Calculated properties

rubidium tin trichloride in P21/m / OFR2 / formation energy from the elements -1.51 eV/atom
K3Na3Nb8P5O35 in R32 / LDA (remark: doubtful: it includes the strain energy of another functional's geometry) / formation energy from the elements -2.85 eV/atom